Within PBEsol on r²SCAN+rVV10 geometries, a freestanding polar orthorhombic (Pmn2_1) HfO₂ (011) slab with 5 cation layers (indexed on a 3.4 × 5.1 × 3.8 Å cell, with 2 × (O replaced by 2 F) on each face per 43 Å² cell, faces named by its polarization as cut) (remark: not checked against measurements; the film left that phase as it relaxed, and what it became depends on the search; rough, as the bare film leaves this phase) is found to have a reaction energy relative to the bare film per O replaced by 2 F, consuming HF and releasing H₂O (negative if favorable) of -1.674 eV.